Computed values

When Ru4V3Ta (No. 166) is calculated with r²SCAN, the reflectance (450 nm) is 61 %, the reflectance (550 nm) is 58 %, the reflectance (633 nm) is 58 % and the reflectance (650 nm) is 58 %.
We ran r²SCAN on AlIr2ZrSr (No. 119) and found that its reflectance (450 nm) is 50 %, its reflectance (550 nm) is 45 %, its reflectance (633 nm) is 48 % and its reflectance (650 nm) is 47 %.
When Sn5In7 (No. 25) is calculated with r²SCAN, the reflectance (450 nm) is 88 %, the reflectance (550 nm) is 88 %, the reflectance (633 nm) is 87 % and the reflectance (650 nm) is 87 %.
When BaCa (Pmma) is calculated with r²SCAN, the reflectance (450 nm) is 55 %, the reflectance (550 nm) is 53 %, the reflectance (633 nm) is 52 % and the reflectance (650 nm) is 51 %.